Computed values

Compound; Symmetry; System; Theory; Remark; Average DOS within approximately ±0.2 eV of the Fermi level [states/eV per atom]
Cu5In; Cmmm, #65; (100) slab, 3.8 Å film; HSE; doubtful; 0.256